First-principles data

Sn4Ga2Mn6Tm (space group P6/mmm) was studied in r²SCAN, where its formation energy per atom equals -0.23 eV per atom.